Q: What does rev-vdW-DF2 give for the elementary step Ru(acac)2(CO)2(ads) → Ru(CH3C(O)CHC(CH2)O)(acac)(CO)2(ads) + H(ads) on CO-precovered Ru(10-15) (5.9 CO/nm²) (1.69 nm² cell, acac: acetylacetonate) (remark: this method missed its lab check on clean surfaces' barriers; any barrier to entering the layer is left out)?
A: The transition-state energy referenced to the vapor-phase reactant is -2.10 eV.

Q: What does optB88-vdW//rev-vdW-DF2 give for the reaction Rh(cod)(Cp)* → Rh(Cp)* + cod* on Rh(211) precovered with 11.2 H per nm² (1.78 nm² cell, cod: 1,5-cyclooctadiene) (remark: the same calculation in rev-vdW-DF2 missed its lab check on clean surfaces' barriers; DFT didn't follow the whole path)?
A: The transition-state energy referenced to the vapor-phase reactant is -0.49 eV.